KFeI4 (P4/nbm) / r2SCAN+rVV10 / magnetic moment: 0.0 μB per atom
Fe4HfN5 (I-4) / DFT (r2SCAN) / magnetic moment: 0.0 μB per atom
HoWB4 (Cmmm, #65) / DFT (PBE) (remark: 4f moments left out) / magnetic moment: 0.0 μB per atom
NiCrF5 (C2/c, #15) / r2SCAN+U / magnetic moment: 0.0 μB per atom
La3Cu3As4 (C2/m, #12) / r2SCAN+rVV10 / magnetic moment: 0.0 μB per atom
LiLuS2 (R-3m, #166) / r2SCAN+rVV10 / magnetic moment: 0.0 μB per atom
orthorhombic yttrium nickelate / DFT (r2SCAN) / magnetic moment: 0.2 μB per atom
Ni3PdO4 (R-3m, #166) / r2SCAN+U / magnetic moment: 0.0 μB per atom
KGaSe2 (I4/mcm, #140) / DFT (PBE) / magnetic moment: 0.0 μB per atom
ScIrF6 (R-3, #148) / DFT (r2SCAN) / magnetic moment: 0.0 μB per atom
NdSBr (P21/c, #14) / DFT (PBE) (remark: 4f moments left out) / magnetic moment: 0.0 μB per atom
K3As2F9 (P321, #150) / r2SCAN+rVV10 / magnetic moment: 0.0 μB per atom